Computed values

* 4H-SiC, Ti–Cl complex (Ti(Si)–Cl(C)), 4H polytype, charge +2, spin 1/2, on the quasi-cubic site of C and the quasi-cubic site of Si, about Cs symmetry, nucleus: Cl with 3 Si at 2.28 to 2.31 Å and 1 Ti at 2.42 Å, part of the defect, 2.42 Å from the atom with the most spin: r2SCAN on HSE06 geometries ³⁵Cl quadrupole coupling constant 7.16 MHz, spin-up minus spin-down electron count in the atom's Voronoi cell 0.034 electrons